Computed values

Within HSE03, Ga2NBr (#187) is found to have a calculated electronic band gap of 0.95 eV.